α-cristobalite SiO2(101) surface with 2.4 OSi(CH3)3 and 2.4 OH groups per nm², C atom (in C2H6N; bonded to 3 H and N; C-N 1.47 Å; one of 2 alike) of reacted Sn(NMe2)4 (split into C4H12N2Sn (with no bond to the surface), C2H6N (on Si) and C3H9N (with CH3 from the slab, with no bond to the surface)), adsorbed at a surface density of 0.61 × 10¹⁴ per cm²
functional: HSE06 ΔSCF on r2SCAN+rVV10 geometries
remark: its lab check passed, but had no case like this; one of several forms of this termination; other products may be lower
BE(C 1s) relative to E_vac of the surface prior to adsorption (single-line experimental calibration): 289.65 eV